[r2SCAN with HSE06 band edges] Hf–AlGaN₂(101̄0) interface (remark: this method failed its lab check): φBn = 2.09 eV, φBp = 2.09 eV
[r2SCAN with HSE06 band edges] TiCu₂Al–Si(001) interface (remark: this method failed its lab check): φBn = 0.35 eV, φBp = 0.77 eV
[r2SCAN with HSE06 band edges] Ir₂P–AlGaN₂(0001̄) interface (remark: this method failed its lab check): φBn = 1.53 eV, φBp = 2.66 eV
[r2SCAN+rVV10 with HSE06 band edges] TiAl(110) deposited on SrZn₂P₂(101̄1) (remark: this method failed a lab check: a barrier's change between two metals on one substrate): φBn = 0.51 eV, φBp = 0.94 eV
[r2SCAN+rVV10 with HSE06 band edges] Rh(111) coating on SiO₂(110) (rutile type): φBn = 3.64 eV
[r2SCAN with HSE06 band edges] Nb₅Si₃–Si(001) interface, with segregated Mo (remark: this method failed its lab check): φBn = 0.46 eV, φBp = 0.66 eV
[r2SCAN+rVV10 with HSE06 band edges] ZrRh₃(100) deposited on Mg₃NF₃(100) (remark: this method failed a lab check: a barrier's change between two metals on one substrate): φBn = 2.14 eV, φBp = 3.35 eV
[r2SCAN with HSE06 band edges] MgIn–AlP(001) interface (remark: this method failed its lab check): φBn = 0.61 eV, φBp = 1.64 eV